Calculated properties

Q: What does r2SCAN give for Ti3Rh4Zn [R-3m]?
A: The N_3d(E$_{F}$) of Ti in states/(eV·Ti atom) is 1.58, the N_4d(E$_{F}$) of Rh in states/(eV·Rh atom) is 0.87 and the N_3d(E$_{F}$) of Zn in states/(eV·Zn atom) is 0.012.

Task: estimate the r2SCAN result for Y$_{2}$In$_{2}$Al [P4/mbm, tetragonal].
Answer: N_4d(E$_{F}$) of Y in states/(eV·Y atom) 0.65, N_5s(E$_{F}$) of In in states/(eV·In atom) 0.031, N_5p(E$_{F}$) of In in states/(eV·In atom) 0.25 and N_3p(E$_{F}$) of Al in states/(eV·Al atom) 0.18